DFT results

crystal & symmetry & method & formation energy [eV per atom] & expt. \\
\hline
BeBPS & Pmn21 & HSE & -0.7 & - \\
Sc₂AlC MAX phase & - & r²SCAN & -0.5 & - \\
cubic Ba₇Bi₈O₂₄ & Pm3̄m, cubic & r²SCAN & -1.9 & - \\
cubic Ta₃MnFe₈Al₄ & Pm3̄m, cubic & r²SCAN & -0.2 & - \\
double perovskite Ca₂ScNbO₆ & - & r²SCAN & -3.4 & - \\
triclinic TaRe₅Te₈ & P1, triclinic & r2SCAN+rVV10 & -0.2 & - \\
monoclinic La₂TiO₅ & P2₁/c, monoclinic & GGA-PBEsol & -3.4 & - \\
orthorhombic LiSi₃B & Pnma, orthorhombic & r²SCAN & 0.0 & - \\
hexagonal BaRu₃Ge₂ & P6/mmm, hexagonal & r²SCAN & -0.2 & - \\
monoclinic NaAlSi₆O(CN₂)₄N₆ & P2₁, monoclinic & PBE0 & -0.8 & - \\
gamma-triphosphorus pentanitride & Imm2, orthorhombic & r2SCAN+rVV10 & -0.3 & P3N5 (phase not stated): formation enthalpy = -71.4 kcal/mol (relative to white phosphorus) \\
tetragonal CoZn₂Sn & P4₂/mnm, tetragonal & r2SCAN+rVV10 & 0.1 & - \\
orthorhombic TaReB & Ima2, orthorhombic & r²SCAN & -0.5 & - \\
Sc2RuSn & Fm-3m & r²SCAN & -0.6 & - \\
monoclinic FeTi₆SbO₁₆ & C2/m, monoclinic & r²SCAN & -2.9 & - \\
orthorhombic NaTa₃N₅ & Cmcm, orthorhombic & r²SCAN & -1.2 & - \\